We ran hybrid DFT (HSE06) on monoclinic In4GaAlAs6 in Pm, No. 6 and found that its calculated widest gap near the Fermi level is 0.705 eV and its calculated gap between filled and empty levels is 0.705 eV.
We ran PBEsol+DMFT on Ru substituting for Ir in Mn2IrCo2PtAl2 in P-4m2 (1 in 4) and found that its largest lasting moment of a d shell in the paramagnet is 3.575 μB and its largest instantaneous moment of a d shell is 3.733 μB.
We ran DFT (r2SCAN) on rhombohedral Sn2Ge3SeTe4(11-20) in R3m, No. 160 (8.7 Å thick) and found that its surface energy is 0.2 J/m².
When the neutral O interstitial (O_i) in monoclinic InGaSSe in C2/m, No. 12 (24-atom supercell) is calculated with r²SCAN+D3(BJ), the calculated widest gap near the Fermi level is 1.530 eV and the calculated gap between filled and empty levels is 1.530 eV.
We ran r²SCAN+D3(BJ)-ATM on Bi incorporated on the Sn sublattice (Bi_Sn) in monoclinic AuSn2 in C2/c, No. 15 (1-in-16 replacement) and found that its density of states within about 0.4 eV of the Fermi level is 0.411 states/eV per atom.
We ran DFT-LDA on Hf6AlAs2 in P-62m and found that its density of states within about 0.4 eV of the Fermi level is 0.398 states/eV per atom.
When monoclinic HfTi3C2N2 in C2/m, No. 12 is calculated with PET-OMat-S (machine-learned potential), the volume is 10 Å³ per atom.
We ran DFT (PBEsol) on tetragonal Mn2NiPd in P4/mmm, No. 123 and found that its calculated band gap is 0.0 eV.
When tetragonal V2PdAu5 in I4/mmm, No. 139 is calculated with SevenNet-0 (machine-learned potential) (remark: doubtful: the cell and its end members may not have kept one structure), the energy of mixing from VPd3 and VAu3 in the Pm-3m structure is -7.532 meV/atom.
We ran MS0 on monoclinic Zr2Nb2Fe4As3P in Pm, No. 6 and found that its density of states within about 0.4 eV of the Fermi level is 0.613 states/eV per atom.
We ran PET-OMat-S (machine-learned potential) on Li incorporated on the Ga sublattice (Li_Ga) in tetragonal TaMn2Ga in P4/mmm, No. 123 (1-in-8 replacement) and found that its substitution energy is 1.5 eV.
When SrPd2Bi in Pna21 is calculated with DFT (r2SCAN), the lattice constant a is 7.859 Å, the lattice constant b is 6.519 Å, the lattice constant c is 7.384 Å, the density is 8.946 g/cm³, the mean distance to the nearest neighbour is 2.863 Å and the shortest distance between two atoms is 2.738 Å.
When monoclinic RuBiSb(010) in P2_1/c, No. 14 (10.2 Å thick) is calculated with DFT (r2SCAN), the work function is 4.6 eV.
When Y incorporated on the Ba sublattice (Y_Ba) in orthorhombic BaSc2ZrO6 in Pmn2_1, No. 31 (1-in-4 replacement) is calculated with DFT (r2SCAN), the substitution energy is 0.1 eV.
We ran DD-r²SCANH on monoclinic HgCN2 in P2_1/c, No. 14 and found that its calculated widest gap near the Fermi level is 3.876 eV and its calculated gap between filled and empty levels is 3.876 eV.
When a neutral Te vacancy (V_Te) (5-fold site) in monoclinic Sc4AsTe4 in C2/m, No. 12 (27-atom supercell) is calculated with MGGAC, the density of states within about 0.4 eV of the Fermi level is 0.420 states/eV per atom.